DFT results

hybrid DFT (HSE06) gives the Y–La complex (Y_Hf–La_Hf) in HfSiO₄ [I4₁/amd, No. 141] (minimum-energy configuration at every charge state) (remark: not checked against measurements) a relaxation volume at charge -1, Fermi level at the top of the valence band of 26.6 Å³ and a relaxation volume in charge state -1 with the Fermi level at the conduction band minimum of 22.6 Å³. DD-r2SCAN gives Sc on Zr's site next to a vacancy of O in monoclinic ZrO2 [P21/c] (in its lowest form at each charge) (remark: not checked against measurements) a relaxation volume at charge +1, Fermi level at the top of the valence band of -1.6 Å³, a relaxation volume in charge state +1 with the Fermi level at the conduction band minimum of -1.3 Å³, a strain derivative of the defect formation energy, dE_f/dε, for biaxial tension in the (001) plane, q = +1, E_F at the VBM of 42 meV/% and a ∂E_form/∂ε for [100] uniaxial loading with free lateral relaxation, tensile strain positive, charge +1, Fermi energy at the VBM of 20 meV/%. DFT (r2SCAN) predicts that Zn on Ga's site next to interstitial H in β-Ga2O3 [C2/m] (in its lowest form at each charge) (remark: not checked against measurements) has a relaxation volume at charge +1, Fermi level at the top of the valence band of 5.6 Å³ and a relaxation volume in charge state +1 with the Fermi level at the conduction band minimum of 12.8 Å³. DD-r2SCAN predicts that Ga on Mg's site next to interstitial H in MgO [Fm-3m] (in its lowest form at each charge) (remark: not checked against measurements) has a relaxation volume at charge -2, Fermi level at the top of the valence band of 25.7 Å³, a relaxation volume in charge state -2 with the Fermi level at the conduction band minimum of 4.9 Å³, a strain derivative of the defect formation energy, dE_f/dε, for biaxial tension in the (001) plane, q = -2, E_F at the VBM of -405 meV/%, a minimum ∂E_form/∂ε over orientations, uniaxial tension along [110] with lateral relaxation, charge state -2, Fermi level at E_v of -193 meV/% and a maximum strain derivative of the defect formation energy over orientations, uniaxial tension along [110], charge state -2, Fermi level at the VBM of -187 meV/%. DFT (r2SCAN) gives the Si–Sc complex (Si_Al–Sc_Al) in 2H-AlN (minimum-energy configuration at every charge state) (remark: not checked against measurements) a relaxation volume at charge -1, Fermi level at the top of the valence band of 8.8 Å³, a relaxation volume in charge state -1 with the Fermi level at the conduction band minimum of 2.1 Å³, a strain derivative of the defect formation energy, dE_f/dε, for biaxial tension in the (001) plane, q = -1, E_F at the VBM of -265 meV/%, a minimum ∂E_form/∂ε over orientations, uniaxial tension along [100] with lateral relaxation, charge state -1, Fermi level at E_v of -116 meV/% and a maximum strain derivative of the defect formation energy over orientations, uniaxial tension along [100], charge state -1, Fermi level at the VBM of -74 meV/%. DFT (r2SCAN) gives the F–B complex (F_O–B_Be) in bromellite (BeO) (minimum-energy configuration at every charge state) (remark: not checked against measurements) a relaxation volume of the defect with charge 0 of 5.3 Å³, a rate of change of formation energy with (001) in-plane biaxial tensile strain at charge 0 of -133 meV/%, a minimum ∂E_form/∂ε over orientations, uniaxial tension along [100] with lateral relaxation, charge state 0 of -131 meV/% and a highest slope of formation energy vs. tensile strain among defect orientations, uniaxial stress along [100], charge 0 of 45 meV/%. DD-r2SCAN predicts that the La–Al complex (La_Hf–Al_Hf) in m-HfO₂ (minimum-energy configuration at every charge state) (remark: not checked against measurements) has a relaxation volume at charge -2, Fermi level at the top of the valence band of 11.5 Å³, a relaxation volume in charge state -2 with the Fermi level at the conduction band minimum of 9.0 Å³, a strain derivative of the defect formation energy, dE_f/dε, for biaxial tension in the (001) plane, q = -2, E_F at the VBM of -124 meV/% and a ∂E_form/∂ε for [100] uniaxial loading with free lateral relaxation, tensile strain positive, charge -2, Fermi energy at the VBM of -153 meV/%. hybrid DFT (HSE06) predicts that Ta on the In site in zinc-blende InP [F-43m, No. 216] (minimum-energy configuration at every charge state) has a relaxation volume of the defect with charge 0 of -4.4 Å³, a rate of change of formation energy with (001) in-plane biaxial tensile strain at charge 0 of 17 meV/% and a strain derivative of the defect formation energy under uniaxial tension along [110], charge state 0 of 9 meV/%. hybrid DFT (HSE06) predicts that Ta on the Ga site in CuAu-type InGaAs₂ (atomically ordered alloy, global-minimum geometry for each charge state q) (remark: not checked against measurements) has a relaxation volume at charge +1, Fermi level at the top of the valence band of 7.8 Å³, a relaxation volume in charge state +1 with the Fermi level at the conduction band minimum of 24.5 Å³, a strain derivative of the defect formation energy, dE_f/dε, for biaxial tension in the (001) plane, q = +1, E_F at the VBM of -90 meV/% and a uniaxial-stress strain coefficient of the formation energy along [100], indexed in the tetragonal cell, tensile strain positive, q = +1, Fermi energy at the valence-band edge of -44 meV/%. hybrid DFT (HSE06) predicts that the vacancy–Zr complex (V_B–Zr_B) in cubic BAs [F-43m, No. 216] (at the global minimum of its migration energy profile) (remark: a rival form or path lies close; not checked against measurements) has a relaxation volume at charge -2, Fermi level at the top of the valence band of 16.7 Å³ and a relaxation volume in charge state -2 with the Fermi level at the conduction band minimum of 18.9 Å³. DFT (r2SCAN) gives a Ge interstitial defect in c-BN (at the global minimum of its migration energy profile) (remark: not checked against measurements) a relaxation volume of the defect with charge 0 of 21.4 Å³. DFT (r2SCAN) predicts that Ni on the Ga site in zinc-blende GaAs [F-43m, No. 216] (minimum-energy configuration at every charge state) has a relaxation volume of the defect with charge 0 of -7.0 Å³, a rate of change of formation energy with (001) in-plane biaxial tensile strain at charge 0 of 36 meV/%, a minimum ∂E_form/∂ε over orientations, uniaxial tension along [110] with lateral relaxation, charge state 0 of 18 meV/% and a highest slope of formation energy vs. tensile strain among defect orientations, uniaxial stress along [110], charge 0 of 18 meV/%.